{"formula": "stack of HfO2 (monoclinic, (010) orientation) between TiN(001) electrodes with its oxygen content raised by 3.7 atoms/nm²", "case": "Ti atom (bonded to 4 N at 1.94 to 2.15 Å and 1 O at 1.95 Å; 2.2 Å from the defect's centre; in the electrode's outer plane) at an N vacancy (in the electrode's outer plane) in a stack", "xc": "PBEsol ΔSCF on r2SCAN geometries", "remark": "atoms' shifts narrowly missed their lab check; one small model of the interface", "core-level Ti 2p binding-energy shift (relative to the same atom without the defect) [eV]": -0.32, "initial-state part of the Ti 2p shift (relative to the same atom without the defect) [eV]": -0.40, "final-state (screening) part of the Ti 2p shift (relative to the same atom without the defect) [eV]": 0.08}
{"formula": "monoclinic ZrO2(010) between TiN(001) electrodes with 5.5 more O per nm²", "case": "Ti atom (bonded to 1 O at 2.05 Å and 5 N at 2.08 to 2.15 Å; bonded to the added O; 4.2 Å into the electrode from the electrode's outer plane) at interstitial O (2.4 Å into the electrode from the electrode's outer plane) in a stack", "xc": "r2SCAN ΔSCF", "remark": "atoms' shifts narrowly missed their lab check; one small model of the interface; includes a wider rearrangement of the stack; atoms move off their sites", "core-level Ti 2p binding-energy shift (relative to the same atom without the defect) [eV]": 0.11}
{"formula": "anatase (titania)", "case": "Ti vacancy (VTi), charge -4, atom: Ti with 6 O at 1.80 to 2.17 Å, 2.9 Å from the defect", "xc": "HSE06 ΔSCF on r2SCAN geometries", "remark": "such values missed their lab check, which had only other elements", "core-level Ti 2p binding-energy shift (relative to the perfect crystal) [eV]": -0.88}